DFT results

compound  symmetry  method  c13 [GPa]  c33 [GPa]  c44 [GPa]  polycrystalline Poisson's ratio ν (Hill average)  Vickers hardness predicted by an empirical model [GPa]
GaAl5P3As3  P3m1  DFT (PBEsol)  41.25  154.2  38.02  0.268  6.539